Compound & Symmetry & Theory & Result \\
\hline
MgIn & I41/amd & r2SCAN & In quadrupolar coupling magnitude 103 MHz; highest zero-field quadrupole resonance frequency of the In nuclei 17.2 MHz \\
BaAgGa2Al & I-4m2 & r2SCAN & Al quadrupolar coupling magnitude 4.11 MHz; highest zero-field quadrupole resonance frequency of the Al nuclei 1.23 MHz \\
BaRu2Si2 & Fddd & r2SCAN & Ru quadrupolar coupling magnitude 78.6 MHz; highest zero-field quadrupole resonance frequency of the Ru nuclei 22.5 MHz; principal EFG component V_zz at the Si site 4.95 ×10²¹ V/m²; asymmetry parameter of the electric field gradient at Si 0.80 \\
ScZr2Cu3 & P4/mmm & r2SCAN & Zr quadrupolar coupling magnitude 4.97 MHz; highest zero-field quadrupole resonance frequency of the Zr nuclei 1.49 MHz \\
C2H8Cl6CuNZr & P21/c & r²SCAN+rVV10 & Cu quadrupolar coupling magnitude 10.8 MHz; highest zero-field quadrupole resonance frequency of the Cu nuclei 5.88 MHz; principal EFG component V_zz at the Zr site -5.09 ×10²¹ V/m²; asymmetry parameter of the electric field gradient at Zr 0.18; Zr quadrupolar coupling magnitude 21.6 MHz; highest zero-field quadrupole resonance frequency of the Zr nuclei 6.45 MHz \\
Sr2TaMoO6 & Fm-3m & r²SCAN+U & Ta quadrupolar coupling magnitude 21.8 MHz; highest zero-field quadrupole resonance frequency of the Ta nuclei 4.68 MHz; principal EFG component V_zz at the Mo site -0.093 ×10²¹ V/m²; asymmetry parameter of the electric field gradient at Mo 0.00; Mo quadrupolar coupling magnitude 0.050 MHz; highest zero-field quadrupole resonance frequency of the Mo nuclei 0.015 MHz \\
Ca2BiCrO6 & Cmc2_1 & r²SCAN+U & Bi quadrupolar coupling magnitude 315 MHz; highest zero-field quadrupole resonance frequency of the Bi nuclei 52.3 MHz; principal EFG component V_zz at the Cr site 9.61 ×10²¹ V/m²; asymmetry parameter of the electric field gradient at Cr 0.13; Cr quadrupolar coupling magnitude 34.8 MHz; highest zero-field quadrupole resonance frequency of the Cr nuclei 17.5 MHz \\
C20H10Br2N2 & C2/c & r²SCAN+rVV10 & Br quadrupolar coupling magnitude 582 MHz; highest zero-field quadrupole resonance frequency of the Br nuclei 292 MHz \\